Computed values

* glassy InGaZnO4, O atom (bonded to 1 In and 3 Zn; 2.97 Å from the defect) at an O vacancy (charge +2; the missing O was bonded to 1 In, 1 Ga and 1 Zn; nearest metals Ga at 2.1 Å, Zn at 2.1 Å, In at 2.5 Å, Ga at 3.0 Å and Zn at 3.4 Å): HSE06 on r²SCAN geometries (remark: such values missed their lab check; a learned potential made the glass) ¹⁷O quadrupole coupling constant (C_Q) 2.22 MHz